DFT results

[rev-vdW-DF2] Al(EtCp)Cl2 adsorbed on Al-terminated Ni2Al3(10-11): adsorption-induced change in zero-point energy = -0.05 eV, sum of net atomic Bader charges over the adsorbate = -1.43 e, ΔΦ (after minus before adsorption) at one adsorbate per 1.93 nm² = 0.08 eV, ω_max of the adsorbate (harmonic) = 3136 cm-1